Computed values

crystal	symmetry	system	method	remark	result
Co2PdNi	I-4m2	-	hybrid DFT (HSE06)	doubtful: the cells may be in different spin or electronic states, so their differences needn't come from the stated change	N(E) within ~0.2 eV of E_F 0.367 states/eV per atom; degree of spin polarisation around E_F -51.13 %; largest on-site spin moment 2.208 Bohr magnetons
Ba2CaReO6	I4/m	(100) surface, 11.8 Å film	optB88-vdW	-	N(E) within ~0.2 eV of E_F 0.553 states/eV per atom
AuSnAs	-	(11-20)-oriented slab, about 8 Å thick (on the ordered crystal's own axes), with Hg for the outermost Au	HLE17	-	N(E) within ~0.2 eV of E_F 0.392 states/eV per atom
HfMoSn3Se10	Cm	sheet, 1 layer	r2SCAN+rVV10+SOC	-	N(E) within ~0.2 eV of E_F 0.248 states/eV per atom
CrNi₅ (110) surface	P4/mmm, #123	8.6 Å film	DFT (r2SCAN)	-	N(E) within ~0.2 eV of E_F 1.209 states/eV per atom; degree of spin polarisation around E_F -34.20 %; largest on-site spin moment 3.634 Bohr magnetons
half-Heusler ZrNiBi (110) surface	-	11.0 Å film	SCAN+rVV10	-	N(E) within ~0.2 eV of E_F 0.492 states/eV per atom
V3Mo2Rh	P4/mmm	(101) surface, 11.5 Å film	DFT-PBEsol	-	N(E) within ~0.2 eV of E_F 0.925 states/eV per atom
IrCo4	I4/m	(110) surface, 7.9 Å film	DFT (r2SCAN)	-	N(E) within ~0.2 eV of E_F 0.824 states/eV per atom; degree of spin polarisation around E_F -57.76 %; largest on-site spin moment 2.196 Bohr magnetons